First-principles data

Q: What does HSE give for PbTiGeO6 (P312)?
A: The calculated smallest direct gap is 2.64 eV.

Q: What does HSE give for bismuth sesquioxide (I4/mmm, #139)?
A: The calculated smallest direct gap is 0.51 eV.
In the lab, Bi2O3 (β, tetragonal, P-421c) shows a band gap of 2.58 eV.

Q: What does HSE give for HfRb2TeO6 (Fm-3m, #225)?
A: The calculated smallest direct gap is 4.02 eV.

Task: estimate the HSE result for ThOI2 (C2/m, #12).
Answer: calculated smallest direct gap 3.47 eV

Task: estimate the HSE result for BaHF (Pnma).
Answer: calculated smallest direct gap 5.18 eV

Q: What does HSE give for MoDy2SiO8 (I-4m2, #119) (remark: 4f levels left out)?
A: The calculated smallest direct gap is 3.20 eV.

Task: estimate the HSE result for LuAlO3 (Pnma).
Answer: calculated smallest direct gap 7.76 eV

Task: estimate the HSE result for ZnRa2N2 (I4/mmm, #139).
Answer: calculated smallest direct gap 1.14 eV

Q: What does HSE give for Ga2Zn2S5 (P-4, #81)?
A: The calculated smallest direct gap is 3.35 eV.

Q: What does HSE give for ordered Hg0.5Cd0.25Zn0.25S (I-4, #82)?
A: The calculated smallest direct gap is 1.45 eV.

Task: estimate the HSE result for K6PCl3 (R3, #146).
Answer: calculated smallest direct gap 1.03 eV

Task: estimate the HSE result for Bi2YO4I (P4/mmm, #123).
Answer: calculated smallest direct gap 2.68 eV

Task: estimate the HSE result for ErTa3S6 (P6322) (remark: 4f levels left out).
Answer: calculated smallest direct gap 1.54 eV

Task: estimate the HSE result for BiIO6 (P312, #149).
Answer: calculated smallest direct gap 2.84 eV

Q: What does r2SCAN+rVV10 give for Na3DyCl6 (P21/c) (remark: 4f levels left out)?
A: The calculated smallest direct gap is 5.88 eV.

Task: estimate the HSE result for Pb2SiO5 (C2/c, #15).
Answer: calculated smallest direct gap 2.96 eV